co-substituted Si_Al–C_N pair at the 180° (10-10) DW in wurtzite-phase AlN (the zigzag inversion boundary IDB*, charge 0, defect at (0.333, 0.667, 0) and (-0.333, 0.333, 0) of the non-polar parent's cell, one defect per 93 Å² of wall) was studied in r2SCAN+rVV10, where its shortest C bond length in the preferred domain equals 1.78 Å and its Bader charge of C in its preferred domain equals -3.05 e.